Calculated properties

We ran AMSET (r²SCAN's bands fitted to HSE06's, with spin-orbit coupling) on tetragonal Al₂GeI₂ (I-4m2, no. 119) (temperature: 300, bands: hse06, carriers: holes, doping: 19) and found that its AMSET-calculated hole mobility μ_h at 300 K is 30 cm²/Vs, its AMSET-calculated p-type mobility at 300 K along the axis with the second-highest mobility is 44 cm²/Vs, its ratio of POP to total scattering rate for holes in the pristine crystal at T = 300 K is 71 %, its polar optical phonon scattering rate of holes in the pure crystal at 300 K is 75.8 per ps, its AMSET-calculated mobility at 300 K for a hole concentration of 10¹⁹ cm⁻³ is 29 cm²/Vs and its p-type conductivity at p = 10¹⁹ cm⁻³ and 300 K (AMSET) is 46 S/cm. When trigonal AlBaGeH (P3m1, no. 156) (temperature: 300, bands: hse06, carriers: holes, doping: 19) is calculated with AMSET without the carriers' screening of phonons (r²SCAN's bands fitted to HSE06's, with spin-orbit coupling), the AMSET-calculated hole mobility μ_h at 300 K is 81 cm²/Vs, the AMSET-calculated p-type mobility at 300 K along the axis with the second-highest mobility is 103 cm²/Vs, the ratio of POP to total scattering rate for holes in the pristine crystal at T = 300 K is 89 %, the polar optical phonon scattering rate of holes in the pure crystal at 300 K is 30.9 per ps, the AMSET-calculated mobility at 300 K for a hole concentration of 10¹⁹ cm⁻³ is 58 cm²/Vs and the p-type conductivity at p = 10¹⁹ cm⁻³ and 300 K (AMSET) is 92 S/cm. When rhombohedral ZnLi₄N₂ (R-3m, no. 166) is calculated with AMSET (r²SCAN's bands fitted to HSE06's, with spin-orbit coupling), the AMSET-calculated hole mobility μ_h at 300 K is 38 cm²/Vs, the Seebeck coefficient calculated with AMSET at 300 K and a hole concentration of 10¹⁹ cm⁻³ is 391 μV/K, the p-type conductivity at p = 10¹⁹ cm⁻³ and 300 K (AMSET) is 30 S/cm, the AMSET-calculated p-type mobility at 300 K along the axis with the second-highest mobility is 41 cm²/Vs, the AMSET-calculated mobility at 300 K for a hole concentration of 10¹⁹ cm⁻³ is 19 cm²/Vs and the polar optical phonon scattering rate of holes in the pure crystal at 300 K is 27.5 per ps. When monoclinic BiTlCs₂Br₆ (P2₁/c, no. 14) (temperature: 300, bands: hse06, carriers: holes, doping: 19) is calculated with AMSET (r²SCAN's bands fitted to HSE06's, with spin-orbit coupling), the AMSET-calculated hole mobility μ_h at 300 K is 28 cm²/Vs, the AMSET-calculated p-type mobility at 300 K along the axis with the second-highest mobility is 25 cm²/Vs, the ratio of POP to total scattering rate for holes in the pristine crystal at T = 300 K is 99 %, the polar optical phonon scattering rate of holes in the pure crystal at 300 K is 233.1 per ps, the AMSET-calculated mobility at 300 K for a hole concentration of 10¹⁹ cm⁻³ is 88 cm²/Vs and the p-type conductivity at p = 10¹⁹ cm⁻³ and 300 K (AMSET) is 141 S/cm.